First-principles data

At the HSE06 hybrid DFT level, O_i in a-InGaZnO₄ (quench rate 270 K/ps) (at a site where it rests at charge 0 as a peroxide ion, with O bonded to Zn at 2.01 Å, Zn at 2.05 Å, In at 2.34 Å, and O bonded to Zn at 2.06 Å, Ga at 2.14 Å) (remark: a learned potential made the glass; not checked against measurements, and a related check on crystals missed; one site in one model; includes a lasting rearrangement of the glass) shows a (0/2-) defect level above the top of the valence band of 1.39 eV. At the DD-r²SCAN level, boron-site zinc in cubic boron nitride (net magnetization 1 μB (q = 0), 0 μB (q = -1)) shows a (0/-) defect level above the top of the valence band of 1.19 eV and a (0/-) defect level below the bottom of the conduction band of 5.49 eV. At the r2SCAN meta-GGA level, a complex of oxygen-site nitrogen and zinc-site copper in ZnO (zinc oxide) (charge-state-specific ground-state geometry) (remark: not checked against measurements) shows a (0/-) defect level above the top of the valence band of 1.03 eV, a dε(0/-1)/dP, referenced to the VBM of 4 meV/GPa and a pressure coefficient of the (0/-1) transition level relative to the conduction band, as depth below the CBM of 6 meV/GPa. According to DD-RSH-CAM, Re on Hf's site in monoclinic HfO2 (P21/c) (remark: spin-orbit coupling matters here, and is left out; less sure for a partly filled d or f shell; an unsure finite-size correction) has a (4-/5-) defect level above the top of the valence band of 6.02 eV and a (4-/5-) defect level below the bottom of the conduction band of 0.82 eV. At the r²SCAN+rVV10 level, free-standing 2H-MoTe₂ monolayer with an adsorbed I atom (remark: such values missed their lab check) shows a (+/0) defect level above the top of the valence band of 0.04 eV, a (+/0) defect level below the bottom of the conduction band of 1.14 eV, a vacuum-aligned ε(+1/0) of -5.04 eV, a (0/-) defect level above the top of the valence band of 0.62 eV, a (0/-) defect level below the bottom of the conduction band of 0.55 eV and a vacuum-aligned ε(0/-1) of -4.45 eV. According to DD-RSH-CAM, a palladium interstitial defect in rhombohedral barium titanate (remark: a lower state may be missing; less sure for a partly filled d or f shell; this method missed its lab check) has a (4+/2+) defect level above the top of the valence band of 0.91 eV and a (4+/2+) defect level below the bottom of the conduction band of 4.28 eV. At the HSE06 hybrid DFT level, a complex of an oxygen vacancy and aluminum-site carbon in alpha-alumina (net magnetization 1 μB (q = +2), 0 μB (q = +1)) (remark: one charge is never the lowest (negative U)) shows a (2+/+) defect level above the top of the valence band of 2.72 eV and a (2+/+) defect level below the bottom of the conduction band of 5.40 eV. According to dielectric-dependent range-separated hybrid r²SCAN, Pd adatom on freestanding monolayer 1T-SnSe₂ (remark: depends on the cell's size; the adatom has sunk in, nearly as a split interstitial; the defect holds the carrier little better than the perfect sheet does; such values missed their lab check) has a (2+/+) defect level above the top of the valence band of -0.02 eV, a (2+/+) defect level below the bottom of the conduction band of 2.38 eV and a vacuum-aligned ε(+2/+1) of -7.07 eV. According to HSE06 hybrid DFT, F_ad on free-standing ML 2H-WS₂ at 2% tensile biaxial strain (remark: such values missed their lab check) has a (+/0) defect level above the top of the valence band of 0.62 eV, a (+/0) defect level below the bottom of the conduction band of 1.25 eV, a vacuum-aligned ε(+1/0) of -5.40 eV, a (0/-) defect level above the top of the valence band of 1.19 eV, a (0/-) defect level below the bottom of the conduction band of 0.69 eV and a vacuum-aligned ε(0/-1) of -4.84 eV. At the r²SCAN with HSE06 band edges level, a palladium interstitial defect in S₃SeZn₄ (P4̄3m) (chemically ordered alloy) (remark: a lower state may be missing; less sure for a partly filled d or f shell; a charge may not be stable; the host's gap may be too narrow) shows a (2+/+) defect level above the top of the valence band of 0.28 eV and a (2+/+) defect level below the bottom of the conduction band of 2.75 eV. At the HSE06 hybrid DFT level, a complex of a gallium vacancy and an arsenic-on-gallium antisite in GaAs (gallium arsenide) (net magnetization 1 μB (q = 0), 0 μB (q = -1)) shows a (0/-) defect level above the top of the valence band of 0.31 eV and a (0/-) defect level below the bottom of the conduction band of 1.04 eV. According to DD-RSH-CAM, aluminum-site silver in Al₄AsSb₃ (P4̄3m) (chemically ordered alloy) (remark: spin-orbit coupling matters here, and is left out; less sure for a partly filled d or f shell) has a (0/-) defect level above the top of the valence band of 0.44 eV, a (0/-) defect level below the bottom of the conduction band of 1.03 eV, a (-/2-) defect level above the top of the valence band of 0.95 eV and a (-/2-) defect level below the bottom of the conduction band of 0.53 eV. At the HSE06 hybrid DFT level, free-standing 2H-MoSe₂ monolayer with an adsorbed I atom (remark: such values missed their lab check) shows a (0/-) defect level above the top of the valence band of 1.21 eV, a (0/-) defect level below the bottom of the conduction band of 0.77 eV and a vacuum-aligned ε(0/-1) of -4.51 eV. At the DD-r²SCAN level, a hydrogen interstitial defect in 3C-silicon carbide (M_tot = 1 μ_B at q = 0, M_tot = 0 μ_B at q = -1, metastable state at q = 0) (remark: one charge is never the lowest (negative U)) shows a (0/-) defect level above the top of the valence band of 1.16 eV and a (0/-) defect level below the bottom of the conduction band of 1.44 eV. At the r2SCAN meta-GGA level, a complex of a fluorine interstitial defect and a gallium vacancy in GaN (gallium nitride) (net magnetization 0 μB (q = -2), 1 μB (q = -3)) (remark: one charge is never the lowest (negative U); this method missed its lab check) shows a (2-/3-) defect level above the top of the valence band of 2.17 eV and a (2-/3-) defect level below the bottom of the conduction band of 0.19 eV. According to DD-r²SCAN, a zinc vacancy in ZnSe (zinc selenide) (charge-state-specific ground-state geometry) (remark: not checked against measurements) has a (0/-) defect level above the top of the valence band of 0.60 eV, a dε(0/-1)/dP, referenced to the VBM of -66 meV/GPa and a pressure coefficient of the (0/-1) transition level relative to the conduction band, as depth below the CBM of 136 meV/GPa.